titanium disilicide (TiSi2) (Fddd), Mg diffusing by the vacancy mechanism, on Si's site, paired with a vacancy of Si, axes a < b < c, rich limits set by the pure elements or spontaneous vacancies, ignoring other compounds by r2SCAN (remark: this method missed its lab check; diffusion in real samples may be far faster) => diffusion activation energy at the equilibrium vacancy concentration under Ti-rich conditions 2.33 eV, diffusion activation energy at the equilibrium vacancy concentration under Si-rich conditions 3.12 eV
H2 interstitial in amorphous Ga-Zn oxide with a cation ratio of Ga:Zn = 1:1, mean over sites beside voids by DD-PBE0 + transition-state theory with r2SCAN prefactors (remark: a learned potential made the glass; not checked against measurements) => log10 of the lowest-barrier hop rate per second, H2 → H on metal + hydroxyl, charge 0, 100 °C 3.2, log10 of the lowest-barrier hop rate per second, H2 → H on metal + hydroxyl, charge 0, 250 °C 5.7, log10 of the lowest-barrier hop rate per second, H2 → H on metal + hydroxyl, charge 0, 400 °C 7.0